Calculated properties

Crystal	Symmetry	Case	Method	Remark	Density of states within about 0.2 eV of the Fermi energy [states/eV per atom]
CoFe	P-6m2	(11-20) surface, 6.2 Å film	PBE	doubtful	2.601